First-principles data

crystal & space group & case & method & volume per atom [Å³ per atom] \\
\hline
CaAuLi & Imm2 & at 3 GPa & PBEsol & 20.0 \\
Mg3ZnAg2 & P4/mmm & - & PBEsol & 17.5 \\
BaScMg$_{2}$In$_{2}$ & P-3m1 & - & PBEsol & 28.0 \\
YAgGe & P6$_{3}$mc & - & r2SCAN & 21.1 \\